First-principles data

Crystal, Space group, Case, Functional, Surface formation energy [J m⁻²]
(11-20) hexagonal AgBaSi surface, "P63/mmc, #194", 8.7 Å thin film, r2SCAN meta-GGA, 0.8
NiAs-type MgSe, P63/mmc, "(10-10) surface, 10.0 Å film", DFT (PBEsol), 0.7